Simulation summary

At the r2SCAN level, monoclinic Ag2B2SeTe3 (C2) (under biaxial strain of +3% in the (001) plane, other dimensions fixed) (remark: without LO-TO splitting) shows a highest optical phonon frequency at Γ of 510 cm⁻¹.